{"compound": "gas-phase reaction CF3C(O)CCOH → OHCCCO + CF3", "method": "r²SCAN+rVV10//PBE0-D3(BJ)", "remark": "not checked against measurements", "heat of reaction, ΔH, at 298 K [kJ mol⁻¹]": 252.5}
{"compound": "amorphous Si3N4 with 4.3 NH2 and 4.3 NH per nm²", "system": "reaction N-H* + Hf(NMe2)4 → N-Hf(NMe2)3* + HNMe2 (Hf(NMe2)4 = tetrakis(dimethylamido)hafnium) at a full inhibitor layer of butyltrihydroxysilane (bound by Si(nBu)(OH)3 + NH2* → SiC4H11O3* + NH3; 3.4 per nm²), less one molecule per cell,, 1.16 nm² cell", "method": "HSE06-D3(BJ)//r²SCAN+rVV10", "remark": "not checked against measurements; its edge-sharing tetrahedra may be unusually reactive; one patch of a glass that a learned potential made; the reference layer relaxed to a lower form; the slab has a lower form", "reaction energy with the products still adsorbed, referenced to the separated reactants [eV]": 0.01}
{"compound": "CuAu-I ordered InGaAs2", "space_group": "P-4m2", "system": "Pt on Ga's site, net spin 1 μB at charge 0 and 0 μB at charge -1", "method": "HSE06 + one-dimensional multiphonon theory", "remark": "other routes probably dominate; such values missed their lab check badly, and real capture can be far faster", "direct nonradiative multiphonon electron capture cross section at T = 300 K, initial charge state 0 [cm²]": 5.2e-21, "direct nonradiative multiphonon electron capture cross section at T = 150 K, initial charge state 0 [cm²]": 1e-20, "direct nonradiative multiphonon electron capture cross section at T = 450 K, initial charge state 0 [cm²]": 3.5e-21, "direct multiphonon electron capture coefficient at 300 K for the defect in charge state 0 [cm³/s]": 3.1e-13, "apparent activation energy for thermally activated electron capture, from σn(T) near 300 K, capture at charge 0 [eV]": -0.02}
{"compound": "gas-phase dissociative ionization e⁻ + ZrCl3(NEtMe) → ZrCl2(NEtMe) + Cl⁺ + 2 e⁻", "method": "PBE0-D3(BJ)//ωB97X-D3(BJ)", "remark": "not checked against measurements", "thermochemical reaction threshold ΔE(0 K) [eV]": 17.96}
{"compound": "WSi2", "space_group": "I4/mmm, tetragonal", "system": "one B atom captured by the Si monovacancy, B next to 5 Si and 5 W", "method": "r²SCAN+rVV10 on rescaled r²SCAN geometries", "remark": "not checked against measurements", "Eb of interstitial B to the vacancy (no ZPE, Eb > 0 for attraction) [eV]": 3.34, "energy released when the vacancy captures an interstitial B atom (positive if exothermic, with r²SCAN zero-point correction) [eV]": 3.40}
{"compound": "an extra Cu atom in silicon-rich hydrogenated amorphous silicon nitride (SiN:H) with 13% H", "system": "charge +1, mean over cells", "method": "PBEsol on r²SCAN geometries", "remark": "not checked against measurements; the glass is a bond-switching model", "migration energy barrier to a distance of 10 Å, referenced to the lowest site [eV]": 1.82}
{"compound": "the first transition state in the aqueous cleavage of the Si-O bond of SiF2-O in the ring SiF2O(SiH2O)4 (a cluster model of SiO2) by F⁻", "system": "3 further explicit waters, etchant at 1 mol/L, associative path; at this point: Si-F forms", "method": "ωB97M-V/SMD//B3LYP-D4", "Wiberg bond order between the central Si and the leaving O": 0.75, "intrinsic atomic orbital (IAO) charge on the Si center [e]": 2.03, "net atomic charge of the leaving O from IAO population analysis [e]": -1.01, "forming-bond Si–F Wiberg index": 0.16}
{"compound": "α-In2Se3-type monolayer of Ga2S3 at the transition state of uniform reversal with its dipole like the polar form's", "system": "the polar form is taken with its fourfold metal below and sixfold above, in an applied vertical field D/ε0, positive upward, atoms held fixed", "method": "DFT (PBEsol)", "remark": "not checked against measurements", "ΔE relative to the polar state at -2 V/nm [meV per 5-atom cell]": 138.10, "ΔE relative to the polar state at -1 V/nm [meV per 5-atom cell]": 129.01, "ΔE relative to the polar state at -0.4 V/nm [meV per 5-atom cell]": 123.55, "ΔE relative to the polar state at 0 V/nm [meV per 5-atom cell]": 119.91, "ΔE relative to the polar state at 0.4 V/nm [meV per 5-atom cell]": 116.27, "ΔE relative to the polar state at 1 V/nm [meV per 5-atom cell]": 110.81}
{"compound": "MoO(NH2)Cl3/β-Mo2N(001) (mixed Mo/N termination)", "method": "rev-vdW-DF2", "adsorbate net charge from Bader charge analysis [e]": -1.40, "work-function difference between the surface with and without the adsorbate, one adsorbate per 1.08 nm² [eV]": 1.18, "maximum harmonic vibrational wavenumber of the adsorbate [cm⁻¹]": 3426}
{"compound": "F_O defect in a-In-Zn-O (In/Zn = 2/1)", "system": "at an O site originally bonded to In at 2.11 Å, In at 2.14 Å, In at 2.16 Å, Zn at 2.39 Å, Fermi level at the conduction band minimum, against ½F2 and ½O2", "method": "DD-PBE0", "remark": "a learned potential made the glass; not checked against measurements; one site in one model", "charged-state formation energy (q = +1) [eV]": -1.79}
{"compound": "Si(111), with one H on each top Si atom", "system": "etch step (*Si)SiH(OH)2 + H2O(g) → *SiH + SiH(OH)3(g) (H2O breaking the last Si-Si back bond), 1.15 nm² cell", "method": "ωB97M-V//r²SCAN+rVV10 with a CCSD(T) cluster correction", "remark": "r2SCAN+rVV10 missed its lab check on barriers", "E(TS) − E(adsorbed state) [eV]": 1.43, "saddle-point energy relative to the separated reactants [eV]": 1.05, "ETS − E_products(ads) [eV]": 2.19}
{"compound": "gas-phase reaction Si(nPr)Cl3 + NH3 → SiCl3(NH2) + C3H8", "method": "r²SCAN-D4//PBE0-D3(BJ)", "ΔrH(298 K) [kJ mol⁻¹]": -53.0}
{"compound": "Ir(111) with Mg on 1/4 of the lattice sites of the first layer", "method": "r²SCAN+rVV10", "remark": "the added element's arrangement is assumed", "electron work function [eV]": 4.93}
{"compound": "amorphous InGaZnO4 of low density (5.24 g/cm³)", "system": "O atom (bonded to 1 In, 1 Ga and 1 Zn; 3.47 Å from the defect) at an O vacancy holding two H (charge +2; as one H on metal and a hydroxyl; the missing O was bonded to 1 In, 1 Ga and 1 Zn; nearest metals Ga at 1.6 Å, Zn at 2.0 Å, Zn at 3.0 Å, In at 3.0 Å and In at 3.6 Å)", "method": "DFT (r2SCAN)", "remark": "such values missed their lab check; a learned potential made the glass", "electric quadrupole coupling constant C_Q of the O-17 nucleus [MHz]": 5.21, "quadrupolar asymmetry parameter ηQ": 0.12}
{"compound": "PtAl2", "space_group": "Fm-3m, cubic", "system": "nitrogen in an interstitial position (N_i), most stable site, N next to 4 Al and 1 Pt, N taken from NH3 with release of H2", "method": "PBEsol on rescaled r²SCAN geometries", "remark": "not checked against measurements; a lower, broken-up form of the interstitial isn't counted", "solution energy E_sol excluding zero-point energy [eV]": 2.35, "solution energy with zero-point vibrational energy (ZPVE) evaluated at the r2SCAN level [eV]": 1.93}
{"compound": "monoclinic ZrO2", "space_group": "P21/c, monoclinic", "system": "oxygen divacancy (V_O–V_O), charge +1, spin 1/2, on the O site with 4 Zr at a mean 2.21 Å and the O site with 3 Zr at a mean 2.09 Å, about C1 symmetry, nucleus: Zr with 5 O at 2.03 to 2.23 Å, 3.47 Å from the atom with the most spin", "method": "DD-PBE0 on HSE06 geometries", "remark": "hardly checked against measurements for such a metal; much of the isotropic part may be the PAW potential's error; the isotropic part is numerically unsure by about 3 MHz; the orbital term is left out, and may be large; the isotropic part lacks core polarization", "⁹¹Zr isotropic hyperfine coupling constant [MHz]": -15.5}
{"compound": "amorphous In-Ga-Zn oxide (In:Ga:Zn = 3:1:1)", "system": "O atom (bonded to 2 In, 1 Ga and 1 Zn; to 2 In and 1 Ga without the defect; 3.25 Å from the defect) at interstitial H (charge -1; as a hydroxyl; nearest metals In at 2.7 Å, In at 2.7 Å, In at 2.9 Å, In at 3.0 Å and Ga at 3.0 Å)", "method": "LAK on r²SCAN geometries", "remark": "such values missed their lab check; a learned potential made the glass; metals trap two of the electrons, and in HSE06 such forms are almost never as stable as charge +1", "electric quadrupole coupling constant C_Q of the O-17 nucleus [MHz]": 3.40}
{"compound": "interstitial fluorine at the coincidence boundary between Al3Sc(111) and the Ta-terminated (0001) surface of WC-type TaN", "system": "one solute atom per 0.87 nm², matched at 1:4 surface cells, rotated by 0°, TaN strained by -1.6% and -1.6%", "method": "DFT (r2SCAN)", "remark": "this method missed its lab check; an idealized interface, with no sites tried inside the TaN; the host has moments that may be an artifact; the conductor would break within itself first", "Rice-Wang strengthening energy per solute atom (positive = strengthening, negative = embrittling), solute remaining on the Al3Sc surface [eV]": -2.27, "change in work of separation per unit area, solute on the Al3Sc fracture surface [J/m^2]": -0.42}
{"compound": "isolated Mo adatom on Au(111)", "method": "DFT (PBEsol)", "remark": "the same calculation in r2SCAN+rVV10 missed its lab check on metal adatoms", "adatom adsorption energy E_ads (gas-phase atom as zero, negative if bound) [eV]": -2.915}
{"compound": "amorphous In-Zn mixed oxide with a molar In-to-Zn ratio of 1:2", "system": "Zn atom (bonded to 4 O; 3.70 Å from the defect) at an O vacancy (charge 0; the missing O was bonded to 3 In and 1 Zn; nearest metals In at 1.2 Å, Zn at 2.1 Å, In at 2.3 Å, In at 3.1 Å and In at 3.2 Å)", "method": "DFT (r2SCAN)", "remark": "such values missed their lab check; a learned potential made the glass; the structure isn't a minimum in HSE06", "⁶⁷Zn NMR quadrupolar coupling parameter C_Q [MHz]": 29.0, "quadrupolar asymmetry parameter ηQ": 0.68}
{"compound": "gaseous ReF2", "system": "name: rhenium difluoride", "method": "PBE0-D3(BJ)//ωB97X-D3(BJ)", "remark": "not checked against measurements", "ionization energy without geometry relaxation [eV]": 9.93, "adiabatic ionisation potential (AIP) [eV]": 9.12, "EA_vert [eV]": 1.70, "AEA [eV]": 1.71, "E(neutral) − E(anion) at the anion's equilibrium geometry [eV]": 1.82}
{"compound": "Si(nPr)Cl3 adsorbed on hydroxylated monoclinic HfO2(-111), with 2.3 terminal OH and 2.3 bridging OH per nm²", "system": "coverage 0.76 per nm², intact", "method": "rev-vdW-DF2//r²SCAN+rVV10", "remark": "not checked against measurements; at best metastable, as a reacted form is lower in r2SCAN+rVV10", "adsorption energy E_ads (negative = exothermic) [eV]": -1.13}
{"compound": "gas-phase electron-impact dissociative ionization CFClBrI + e⁻ → Br⁺ + CFClI + 2e⁻", "method": "r²SCAN-D4//ωB97X-D3(BJ)", "thermochemical reaction threshold ΔE(0 K) [eV]": 14.15}
{"compound": "a shorted capacitor of polar (Pca21) Hf0.5Zr0.5O2 (001) between W(110) electrodes", "system": "8 cation planes thick, ordered alloy, bcc W strained to fit the film, abrupt single-domain model, polarization counted from cubic fluorite, with 1/2 N added for each outermost cation at its top interface, polarized toward the top interface, planes counted from the interface that the polarization points away from", "method": "r²SCAN+rVV10", "remark": "not checked against measurements", "N(EF) in cation plane 1 [per eV per cation]": 0.10, "N(EF) in cation plane 2 [per eV per cation]": 0.0057, "N(EF) in cation plane 3 [per eV per cation]": 0.00029, "N(EF) in cation plane 4 [per eV per cation]": 2.3e-05, "N(EF) in cation plane 5 [per eV per cation]": 2.9e-05, "N(EF) in cation plane 6 [per eV per cation]": 0.00038}
{"compound": "amorphous In-Ga mixed oxide with a molar In-to-Ga ratio of 1:1", "system": "Ga atom (bonded to 5 O; 3.29 Å from the defect) at interstitial H (charge +1; as a hydroxyl; nearest metals Ga at 2.4 Å, In at 2.6 Å, Ga at 2.9 Å, In at 3.0 Å and In at 3.2 Å)", "method": "DFT (r2SCAN)", "remark": "such values missed their lab check; a learned potential made the glass", "⁷¹Ga quadrupolar coupling constant C_Q [MHz]": -19.7, "quadrupolar asymmetry parameter ηQ": 0.63}
{"compound": "atomic Cl adsorbed on bare TiN(111), ending in Ti", "system": "coverage 1.08 per nm²", "method": "r²SCAN+rVV10", "remark": "this method missed its lab check; the slab's magnetism is unchecked; the slab's magnetism is probably much exaggerated", "adsorption energy E_ads (negative = exothermic) [eV]": -5.39, "adsorption energy with respect to 1/2 Cl2(g) [eV]": -4.08}
{"compound": "SiH3CH3* → CH3* + SiH3* step on the ScSi(010) slab with Sc and Si in its terminating layer (bulk axis order c < a < b)", "method": "rev-vdW-DF2", "C–Si distance in the transition state, breaking bond [Å]": 2.75, "imaginary frequency of the transition state (magnitude, rigid slab) [cm⁻¹]": 114, "net Bader charge of the adsorbate at the transition state [e]": -1.17, "ZPE correction to the forward barrier [eV]": -0.08}
{"compound": "non-crystalline Ta2O5 with 4.7 surface OH groups per square nanometer", "system": "reaction O-H* + MoCl5 → O-MoCl4* + HCl at a full inhibitor layer of butanethiol (bound by BuSH + OH* → C4H9S* + H2O; 3.1 per nm²), less one molecule per cell,, 1.27 nm² cell, gas at 10 Pa", "method": "transition-state theory on HSE06-D3(BJ)//r²SCAN+rVV10", "remark": "not checked against measurements; from a constrained structure, not a true saddle; one patch of a glass that a learned potential made; the products lie above the transition state; the slab has a lower form; with estimated vibrations", "log10 of the net rate per site in s⁻¹ at 250 °C, ignoring competing reactions": 4.1, "log10 of the net rate per site in s⁻¹ at 400 °C, ignoring competing reactions": 4.1, "log10 of the net rate per site in s⁻¹ at 550 °C, ignoring competing reactions": 4.0}
{"compound": "Ru_4 cluster on the clean IrO2(110) surface", "system": "lowest form found, unreacted with the surface", "method": "RPBE", "remark": "the same calculation in r2SCAN+rVV10 missed its lab check; may include a change of the surface itself; the thin slab distorts", "−E_form per atom of the adsorbed cluster, relative to isolated adatoms (positive = stable) [eV]": 1.23, "detachment energy of one atom to an isolated adatom [eV]": 2.35}
{"compound": "the gas-phase reaction Al(N(CH3)2)I2 → AlI2 + N(CH3)2", "method": "a collision-limit estimate on r²SCAN-D4//PBE0-D3(BJ) with Lindemann falloff", "remark": "not checked against measurements", "upper bound on the rate constant as log10(k/s⁻¹), 300 °C, 100 Pa N2": -11.3}
{"compound": "an extra Bi atom in hydrogenated amorphous silicon carbonitride (SiCN:H) with 39% H", "system": "mean over cells' lowest sites", "method": "HSE06 on r²SCAN geometries", "remark": "not checked against measurements; the glass is a bond-switching model", "(+3/+2) thermodynamic transition level above the valence band edge [eV]": 0.11, "(+2/+1) thermodynamic transition level above the valence band edge [eV]": 0.65, "(+1/0) thermodynamic transition level above the valence band edge [eV]": 1.55, "(0/-1) thermodynamic transition level above the valence band edge [eV]": 2.84}
{"compound": "the gas-phase dissociative ionization e⁻ + SiEtF → SiEt + F⁺ + 2 e⁻", "method": "ωB97M-V//ωB97X-D3(BJ)", "remark": "not checked against measurements", "thermochemical reaction threshold ΔE(0 K) [eV]": 23.80}